The (11-20) surface of Ti2C (space group R-3m) (7.7 Å film) was studied in PBE, where its average nearest-neighbor distance ⟨d_NN⟩ equals 2.065 Å, its slab thickness d between the centres of the outermost atoms equals 6.136 Å and its min. internuclear distance equals 2.015 Å.
The (111) face of Cu3Au-type Ni₃Pt (slab thickness = 8.4 Å) was studied in PET-OMat-S (machine-learned potential), where its γ_surf equals 1.83 J/m2.
Within LDA, a neutral F interstitial (Fᵢ) in SnHfSe₄ (space group P3̄m1) (24-atom host supercell) is found to have a calculated widest gap in the density of states around E_F of 0.324 eV and a calculated ε(lowest unoccupied) − ε(highest occupied) of 0.000 eV.
Within r²SCAN, the (010) face of disilicon dinitride oxide (space group Cmc2₁) (slab thickness = 8.3 Å) is found to have an ionisation energy of 6.75 eV.
A 2D sheet of PtZr₃Se₈ was studied in PBE, where its ionisation energy equals 5.41 eV.
Within PBE, the (110) face of Nb₃Ta (space group Fm3̄m) (slab thickness = 9.4 Å) is found to have an average nearest-neighbor distance ⟨d_NN⟩ of 2.771 Å, a slab thickness d between the centres of the outermost atoms of 6.840 Å and a min. internuclear distance of 2.758 Å.
Within PBEsol, GaMg₂AgSe₂S₂ (space group Pmn2₁) is found to have an average volume per atom of 23.4 Å^3/atom.
bixbyite indium(III) oxide (space group Ia3̄) was studied in MS2, where its calculated widest gap in the density of states around E_F equals 1.260 eV and its calculated ε(lowest unoccupied) − ε(highest occupied) equals 1.260 eV. Measurements on it find an optical gap of 3.7 eV.